DFT results

Compound	Space group	Case	Functional	Remark	Result
4H-carborundum	-	Gd substituting for C, 2a site, 4-fold coordinated by Si, average neighbour distance 1.89 Å, at the chemical potentials giving the lowest formation energy, μ_Gd = -1.19 eV and μ_C = 0 eV referenced to the elements	r²SCAN with HSE06 band edges	an unsure finite-size correction; not converged with the cell's size; the guest's 4f shell is frozen; not checked against measurements	formation energy with Fermi level at valence band top (charge +5) 5.54 eV
monoclinic zirconium(IV) oxide	P2$_1$/c	interstitial Ru, growth conditions chosen to minimise the dopant's formation energy, Ru chemical potential 0 eV referenced to the element	r²SCAN with HSE06 band edges	a lower state may be missing; an unsure finite-size correction; not checked against measurements	formation energy with Fermi level at valence band top (charge +5) -5.30 eV; formation energy with Fermi level at valence band top (charge +4) -4.93 eV; formation energy with Fermi level at valence band top (charge +3) -3.65 eV